Pt on Mo's site in free-standing monolayer 2H-MoTe2 | dielectric-dependent range-separated hybrid r2SCAN (remark: such values missed their lab check) | E(1+/0) - E_VBM: 0.55 eV | E_CBM - E(1+/0): 1.35 eV | (+1/0) charge transition level relative to the vacuum level: -4.85 eV | E(0/1-) - E_VBM: 1.27 eV | E_CBM - E(0/1-): 0.64 eV | (0/-1) charge transition level relative to the vacuum level: -4.13 eV